Cs2Pb2Cl3I3 [Pmmm] was studied in LDA, where its average electron effective mass equals 0.15 m_e.
ordered Ge0.1Si0.9 [R3m] was studied in PET-OMAD-S (machine-learned potential), where its bulk modulus equals 86 GPa.